{"formula": "sinoite (Si₂ON₂)", "case": "copper incorporated on the silicon sublattice", "xc": "DD-RSH-CAM", "remark": "this method missed its lab check on levels", "zero-phonon line (ZPL) for electron capture at q = -1 [eV]": 5.08, "Franck–Condon shift for electron capture at charge -1 [eV]": 0.87, "mean phonon energy ħω for electron capture at q = -1 [meV]": 115, "lower limit on the Huang–Rhys factor for electron capture by a center of charge -1": 7.6, "classical activation energy for non-radiative electron capture by a centre of charge -1 [eV]": 5.07, "emission peak energy for radiative electron capture in charge state -1 [eV]": 4.20}
{"formula": "α-Ge", "case": "substitutional barium dopant", "xc": "r2SCAN with HSE06 band edges", "remark": "an unsure finite-size correction; not converged with the cell's size; a charge may not be stable; this method missed its lab check on levels", "zero-phonon line (ZPL) for electron capture at q = 0 [eV]": 0.40}
{"formula": "alpha-TeO2", "sg": "P41212", "case": "Sn on Te's site", "xc": "r2SCAN with HSE06 band edges", "remark": "a charge may not be stable", "no-phonon line energy for hole trapping by the defect in charge state -1 [eV]": 2.36, "relaxation energy E_rel (hole capture, initial charge -1) [eV]": 1.09, "avg. phonon energy (h⁺ capture at q = -1) [meV]": 46, "classical activation energy for non-radiative capture of a hole by the defect with charge -1 [eV]": 0.37, "spectral width of the emission at room temperature (h⁺ capture, initial q = -1) [eV]": 0.63}
{"formula": "B4C", "sg": "Cm", "case": "interstitial Mo", "xc": "DD-RSH-CAM", "remark": "a lower state may be missing; this method missed its lab check on levels", "zero-phonon line (ZPL) for electron capture at q = +1 [eV]": 2.48, "Franck–Condon shift for electron capture at charge +1 [eV]": 0.15, "mean phonon energy ħω for electron capture at q = +1 [meV]": 90, "lower limit on the Huang–Rhys factor for electron capture by a center of charge +1": 1.6, "classical activation energy for non-radiative electron capture by a centre of charge +1 [eV]": 9.38, "emission peak energy for radiative electron capture in charge state +1 [eV]": 2.33}
{"formula": "cubic Dy₂O₃", "case": "calcium incorporated on the dysprosium sublattice, 8a site, CN = 6 (O), d_avg = 2.28 Å", "xc": "DD-RSH-CAM", "remark": "a lower state may be missing; this method missed its lab check on levels", "zero-phonon line (ZPL) for electron capture at q = 0 [eV]": 5.00, "Franck–Condon shift for electron capture at charge 0 [eV]": 1.36, "mean phonon energy ħω for electron capture at q = 0 [meV]": 45, "lower limit on the Huang–Rhys factor for electron capture by a center of charge 0": 29.9, "classical activation energy for non-radiative electron capture by a centre of charge 0 [eV]": 2.45, "emission peak energy for radiative electron capture in charge state 0 [eV]": 3.65}
{"formula": "zinc-blende InP", "case": "tungsten at an interstitial site", "xc": "DD-RSH-CAM", "remark": "a lower state may be missing; this method missed its lab check on levels", "no-phonon line energy for hole trapping by the defect in charge state +1 [eV]": 1.01, "relaxation energy E_rel (hole capture, initial charge +1) [eV]": 0.48, "avg. phonon energy (h⁺ capture at q = +1) [meV]": 20, "lower bound on the Huang–Rhys factor S for hole capture in charge state +1": 24.7, "classical activation energy for non-radiative capture of a hole by the defect with charge +1 [eV]": 0.14, "photoluminescence peak energy for radiative recombination of a valence-band hole with the defect in charge state +1 [eV]": 0.53}
{"formula": "4H-SiC", "sg": "P63mc", "case": "Mn on Si's site, on the 2a site with 4 C neighbours at a mean 1.88 Å", "xc": "DD-RSH-CAM", "remark": "this method missed its lab check on levels", "zero-phonon line (ZPL) for electron capture at q = 0 [eV]": 1.93, "Franck–Condon shift for electron capture at charge 0 [eV]": 0.28, "mean phonon energy ħω for electron capture at q = 0 [meV]": 87, "lower limit on the Huang–Rhys factor for electron capture by a center of charge 0": 3.3, "classical activation energy for non-radiative electron capture by a centre of charge 0 [eV]": 2.39, "emission peak energy for radiative electron capture in charge state 0 [eV]": 1.64}
{"formula": "ordered In₀.₁₂₅Al₀.₈₇₅N", "sg": "Cm, monoclinic", "case": "ruthenium incorporated on the indium sublattice, alloy with an ordered atomic arrangement", "xc": "r2SCAN with HSE06 band edges", "no-phonon line energy for hole trapping by the defect in charge state 0 [eV]": 2.98, "relaxation energy E_rel (hole capture, initial charge 0) [eV]": 0.70, "avg. phonon energy (h⁺ capture at q = 0) [meV]": 80, "lower bound on the Huang–Rhys factor S for hole capture in charge state 0": 8.7, "classical activation energy for non-radiative capture of a hole by the defect with charge 0 [eV]": 1.87, "spectral width of the emission at room temperature (h⁺ capture, initial q = 0) [eV]": 0.58}